crystal & theory & remark & log10 of the forward rate constant in s⁻¹ (200 °C) & log10 of the forward rate constant in s⁻¹ (300 °C) & log10 of the forward rate constant in s⁻¹ (400 °C) & log10 of the backward rate constant in s⁻¹ (300 °C, per site at unit coverages) \\
\hline
CCCC(a) → CCC(a) + C(a) on the ruthenium (10$\bar{1}$5) surface & harmonic transition-state theory on rev-vdW-DF2 & this method missed its lab check on barriers & 2.2 & 4.2 & 5.6 & 3.2 \\